DFT results

crystal	symmetry	theory	remark	phonon-limited electrical resistivity along a at 295 K [μΩ-cm]	b-axis phonon-limited resistivity at 295 K [μΩ-cm]	electrical resistivity due to phonon scattering at 295 K, current along c [μΩ-cm]	ρph,avg at 295 K (average over directions) [μΩ-cm]
MoPt2-type WPt2	-	r²SCAN + Boltzmann transport	this method missed its lab check	9.17	19.5	36.6	16.0
MoCo2B4	Immm	RPBE + Boltzmann transport	the same calculation in r2SCAN missed its lab check	11.7	9.95	15.8	12.0